Q: What does DFT-HSE06 give for substitutional Ta on the Hf site next to substitutional S on the O site in monoclinic HfO2 (-1 charge state, total spin 1, O site with 3 bonds to Hf averaging 2.08 Å, approximate point group C1)?
A: The total spin population on the Hf atoms is 0.21 electrons, the total spin population on the O atoms is 0.48 electrons, the total spin population on the S atoms is 0.06 electrons and the total spin population on the Ta atoms is 1.25 electrons.